{"formula": "ferroelectric o-phase (Pca21) Hf0.5Zr0.5O2 (001) layer between two grounded Ti-terminated TiN (111) contacts", "case": "8 cation planes thick, ordered alloy, rock-salt TiN strained to fit the film, single domain, polarization counted from cubic fluorite, with Ga in place of all the outermost cations and 1/2 O removed for each outermost cation at its top interface, polarized away from the top interface, planes counted from the interface that the polarization points away from", "xc": "r2SCAN+rVV10", "remark": "not checked against measurements; an interface reacted; the film became distorted at an interface", "mean cation Bader charge in cation plane 1 [e]": 0.98, "mean cation Bader charge in cation plane 2 [e]": 2.68, "mean cation Bader charge in cation plane 3 [e]": 2.68, "mean cation Bader charge in cation plane 4 [e]": 2.68, "mean cation Bader charge in cation plane 5 [e]": 2.68, "mean cation Bader charge in cation plane 6 [e]": 2.65}
{"formula": "a shorted capacitor of polar (Pca21) Hf0.5Zr0.5O2 (111) between Pt(111) electrodes", "case": "6 cation planes thick, ordered alloy, fcc Pt strained to fit the film, abrupt single-domain model, polarization counted from cubic fluorite, with 1/2 H added for each outermost cation at its top interface, polarized toward the top interface, planes counted from the interface that the polarization points away from", "xc": "r2SCAN+rVV10", "remark": "not checked against measurements; an electrode reconstructed", "mean cation Bader charge in cation plane 1 [e]": 2.63, "mean cation Bader charge in cation plane 2 [e]": 2.67, "mean cation Bader charge in cation plane 3 [e]": 2.67, "mean cation Bader charge in cation plane 4 [e]": 2.67, "mean cation Bader charge in cation plane 5 [e]": 2.67, "mean cation Bader charge in cation plane 6 [e]": 2.58}